DFT results

According to r²SCAN+rVV10, fluorinated α-Al₂O₃(0001) (15.3 bridging F nm⁻²) after exchange of 2.2 O nm⁻² for 2 F apiece (1.37 nm² surface cell) (remark: a rebuilt layer, which a real surface needn't reach) has a mean net atomic charge (Bader) of added F with 2 Al neighbors of -0.89 e and a mean bonded F-Al interatomic distance, added F attached to 2 Al of 1.823 Å.

According to r²SCAN-D4//ωB97X-D3(BJ), the gas-phase dissociative electron attachment e⁻ + V(NMe2)3 → V(NMe2)2 + NMe2⁻ (remark: not checked against measurements) has a thermochemical threshold at 0 K of 2.62 eV.

According to RPBE, V_Cu-Cr_Cu in cubic copper (Fm-3m) (in the lowest-energy configuration along its migration path) has a local moment of the impurity atom of 3.4 μ_B and a defect-induced magnetic moment change ΔM of 4.3 μ_B.

At the rev-vdW-DF2//r²SCAN+rVV10 level, the removal of one surface atom as SiH(g) on Si(111), with one H on each top Si atom, after adsorbing 1.7 H per nm² (1.15 nm² cell) (remark: not checked against measurements; a rebuilt layer, which a real surface needn't reach; an upper bound) shows a minimum removal energy over the sites sampled, any ligands coming from the surface of 6.52 eV.

According to one-shot HSE06 on r²SCAN+rVV10 orbitals and geometries, a free-standing (110) film of 10 cation layers cut from zinc blende (F-43m) AlN (2×2 slab supercell, top and bottom each binding 3 H₂O per 54 Å² cell, (hkl) in the 4.4 × 4.4 × 4.4 Å setting) (remark: the same calculation in r2SCAN+rVV10 missed its lab check) has a surface energy per unit area (mean of both faces, relative to the crystal and free H2O at 0 K) of -0.4 J m⁻² and an energy of adsorption on the initially bare film, per H₂O (negative when energetically favoured) of -3.201 eV.

At the r²SCAN+rVV10 level, dicarbonyl(cyclopentadienyl)(ethyl)ruthenium adsorbed on amorphous HfO₂ film surface with an areal OH density of 6.7/nm² (1.19 nm² supercell) (remark: not checked against measurements; one patch of a glass that a learned potential made) shows an adsorption energy for molecular (undissociated) adsorption, negative if favourable of -1.05 eV.

According to r²SCAN+rVV10, the reaction La-O-H* + Hf(NMe2)4 → La-O-Hf(NMe2)3* + HNMe2 (next cycle's ligand exchange; following O-H* + LaCp3 → O-La(C5H5)2* + CpH and then O-La(C5H5)2* + H2O → O-La(C5H5)(OH)* + CpH and then O-La(C5H5)(OH)* + H2O → O-La(OH)2* + CpH; the grafted La is bonded to two O and two OH of the surface) on α-cristobalite SiO₂(101) surface with a single-silanol density of 4.9 nm⁻² (1.63 nm² surface cell) (remark: not checked against measurements; other bonds change too) has an adsorption energy of the reactant before it reacts (negative values mean binding) of -2.69 eV.

At the rev-vdW-DF2 level, an ordered monolayer of the phosphonic acid C6H7O3P (R-PO(OH)2 → RPO3H* + ½ H2, R = phenyl) on bare Mo(110) (4.77 molecules per nm², 2 per cell) (remark: this kind of calculation missed its lab check; such tilts were far too large) shows an average cant angle of the tails, measured from the surface normal of 4 deg.